Relaxed structures from a DFT study of Hf on Ga's site next to interstitial O in Ga2O3 (C2/m); on the Ga site with 6 O at a mean 2.00 Å

They can include metastable forms, forms that only their symmetry keeps from distorting, and reference structures, such as a clean host or a free molecule. Many lattices were held, and may come from another functional. Learned potentials proposed many of the starting structures, and made any amorphous part.

A supercell with the defect (67 Ga, 1 Hf and 103 O atoms, net moment 1 μB), relaxed in HSE06:
171
Lattice="-3.3507 -4.5598 -11.2842 -1.3888 -12.1593 5.641 -10.8679 6.0797 -5.6454" pbc="T T T"
Ga -13.537 -1.532 -15.26
Ga -13.512 1.492 -15.327
O -13.057 -4.575 -13.498
O -13.077 -1.57 -13.49
O -13.106 1.356 -13.53
Ga -10.171 -3.042 -12.94
Ga -10.175 -0.01 -12.948
O -9.181 -1.525 -12.653
O -9.175 -4.553 -12.644
Ga -13.394 -6.095 -12.352
Ga -13.409 -3.078 -12.331
Ga -13.433 -0.087 -12.311
O -11.5 -6.069 -11.665
O -5.372 -4.547 -11.638
O -11.511 -3.042 -11.646
O -11.519 -0.021 -11.649
O -13.534 -7.587 -10.985
O -7.428 -6.067 -10.921
O -13.566 -4.552 -10.924
O -7.426 -3.028 -10.903
O -13.577 -1.532 -10.918
Ga -11.643 -7.603 -10.275
Ga -5.553 -6.083 -10.24
Ga -11.672 -4.561 -10.247
Ga -5.53 -3.027 -10.22
Ga -11.667 -1.528 -10.239
Ga -11.657 1.499 -10.213
O -9.727 -7.574 -9.97
O -3.652 -6.097 -9.934
O -9.762 -4.553 -9.911
O -9.757 -1.518 -9.908
O -9.755 1.504 -9.886
Ga -8.809 -9.129 -9.641
Ga -8.764 -6.066 -9.625
Ga -8.775 -3.038 -9.62
Ga -8.757 -0.007 -9.614
O -11.664 -9.194 -9.167
O -12.004 -12.165 -9.087
O -5.904 -7.606 -9.08
O -12.02 -6.083 -9.109
O -5.905 -4.565 -9.09
O -12.021 -3.041 -9.084
O -5.858 -1.491 -9.068
O -12.017 -0.012 -9.076
O -12.014 3.033 -9.068
O -13.54 -8.385 -8.364
O -8.364 -9.121 -7.862
O -8.312 -12.171 -7.844
O -8.32 -6.075 -7.85
O -8.326 -3.046 -7.846
O -8.312 0.004 -7.837
Ga -5.429 -13.679 -7.304
Ga -5.441 -10.653 -7.312
Ga -11.528 -9.116 -7.334
Ga -5.452 -7.626 -7.308
Ga -11.615 -6.084 -7.322
Ga -5.512 -4.605 -7.312
Ga -11.568 -3.04 -7.311
Ga -5.407 -1.458 -7.294
Ga -11.564 -0.005 -7.302
Ga -11.568 3.043 -7.294
O -4.436 -12.161 -7.058
O -10.576 -10.658 -6.996
O -4.456 -9.136 -7.016
O -10.594 -7.577 -7.016
O -4.481 -6.101 -7.01
O -10.605 -4.573 -7.024
O -4.556 -3.082 -6.987
O -10.575 -1.524 -7.022
O -10.585 1.52 -7.01
O -10.579 4.567 -7.023
Hf -2.495 -2.999 -6.822
Ga -8.657 -13.678 -6.672
Ga -8.669 -10.644 -6.697
Ga -8.683 -7.597 -6.702
Ga -8.698 -4.563 -6.692
Ga -8.661 -1.521 -6.692
Ga -8.689 1.524 -6.68
O -6.76 -13.681 -6.001
O -6.784 -10.632 -6.021
O -12.825 -9.165 -5.954
O -6.794 -7.608 -6.017
O -12.973 -6.094 -6.038
O -6.813 -4.578 -6.001
O -6.78 -1.517 -5.998
O -6.832 1.568 -5.981
O -8.814 -12.164 -5.274
O -8.845 -9.116 -5.288
O -8.849 -6.083 -5.29
O -2.697 -4.58 -5.275
O -8.843 -3.039 -5.296
O -8.84 0.001 -5.278
O -8.852 3.062 -5.272
O -2.699 -1.519 -5.209
Ga -6.912 -12.149 -4.604
Ga -6.951 -9.105 -4.614
Ga -6.956 -6.071 -4.61
Ga -6.946 -3.03 -4.611
Ga -6.95 -0.004 -4.595
Ga -6.96 3.028 -4.579
Ga -13.067 -7.584 -4.55
O -4.996 -12.143 -4.37
O -5.041 -9.102 -4.279
O -11.164 -7.597 -4.268
O -5.039 -6.07 -4.281
O -11.164 -4.561 -4.289
O -5.032 -3.04 -4.264
O -11.162 -1.519 -4.289
O -11.169 1.509 -4.27
O -5.013 -15.206 -4.238
O -5.051 -0.011 -4.186
Ga -3.984 -13.675 -4.006
Ga -4.053 -10.624 -3.99
Ga -10.177 -9.121 -3.986
Ga -4.056 -7.587 -3.985
Ga -10.176 -6.078 -3.991
Ga -4.042 -4.56 -3.979
Ga -10.177 -3.038 -4.003
Ga -10.174 -0.005 -3.982
Ga -4.055 -1.526 -3.931
O -7.28 -10.619 -3.452
O -7.298 -7.583 -3.453
O -7.294 -4.548 -3.461
O -7.294 -1.521 -3.439
O -7.294 1.512 -3.424
O -3.632 -10.576 -2.201
O -9.717 -9.12 -2.209
O -3.576 -7.562 -2.22
O -9.718 -6.084 -2.222
O -3.565 -4.543 -2.213
O -9.702 -3.042 -2.244
O -3.553 -1.513 -2.18
O -3.57 1.524 -2.184
O -4.316 -13.395 -2.139
Ga -6.914 -10.543 -1.663
Ga -6.826 -7.552 -1.686
Ga -6.809 -4.531 -1.702
Ga -6.813 -1.506 -1.673
O -5.856 -9.069 -1.377
O -5.821 -6.049 -1.417
O -11.952 -4.554 -1.368
O -5.816 -3.021 -1.406
O -6.004 -12.025 -1.175
Ga -3.937 -9.052 -1.062
Ga -10.058 -7.599 -1.06
Ga -3.921 -6.05 -1.052
Ga -10.028 -4.553 -1.079
Ga -4.053 -11.983 -0.953
Ga -3.919 -3.034 -1.039
Ga -3.913 0.009 -1.027
O -2.041 -9.123 -0.37
O -8.164 -7.596 -0.388
O -2.036 -6.077 -0.365
O -8.146 -4.56 -0.424
O -2.035 -3.042 -0.355
O -4.074 -7.607 0.349
O -4.11 -10.598 0.41
O -10.189 -6.07 0.35
O -4.092 -4.555 0.354
Ga -2.197 -7.595 1.045
Ga -8.26 -6.133 0.981
Ga -2.21 -4.562 1.05
Ga -2.2 -10.62 1.05
O -6.345 -6.133 1.291
O -6.427 -9.129 1.377
Ga -5.463 -10.646 1.702
Ga -5.396 -7.636 1.663
O -2.531 -12.135 2.213
O -2.541 -9.112 2.207
O -2.56 -6.082 2.2
Ga -2.08 -12.146 3.989
